Computed values

Formula, Functional, Energy change from the start [eV]
"BN: monolayer hexagonal BN with 1 C, 1 O and 1 H added, and 1 B and 2 N removed, structure 02f426", r²SCAN, -2.07
"InP: InP with 1 Si and 2 H added, and 2 In removed, structure 6c9e5c", PBEsol, -1.26
"Si: the Si(001) surface with 1 B, 1 Ge and 1 Si added, structure 4cddc2", PBEsol, -1.84
"GaN: GaN with 3 N removed, in charge state +2, structure 69440c", r²SCAN, -0.38
"Al2O3: α-Al2O3 with 1 Cl and 1 N added, and 3 O removed, structure 1a2d5a", r²SCAN, -0.17
"SiC: 4H-SiC with 1 C and 2 N added, structure b2e3a5", PBEsol, -0.26
"HfO2: monoclinic HfO2 with 3 O added, in charge state −2, structure e757fa", PBEsol, -0.09
"In2O3: In2O3 with 2 Ga, 1 O and 1 Si added, and 3 In removed, in charge state −1, structure e041eb", PBEsol, -0.46